DFT results

Formula, Symmetry, Case, Functional, Vacuum work function [eV]
HfZr2N3 (hafnium zirconium nitride), #71, "(001) face, film thickness 19.4 Å", DFT (PBE), 2.96
(010)-oriented orthorhombic zirconium ruthenium phosphide surface, -, film thickness 3.9 Å, DFT (PBEsol), 4.10
CdCoO2 (cadmium cobalt oxide), #166, "(10-10) face, film thickness 5.3 Å", DFT (PBEsol), 4.30
Hf2TiN3 (hafnium titanium nitride), #164, "(10-10) face, film thickness 5.5 Å", DFT (PBE), 3.93